First-principles data

Task: estimate the r2SCAN result for Rb3NaRu2O8 (space group P-3m1).
Answer: conduction-band effective mass 9.30 m_0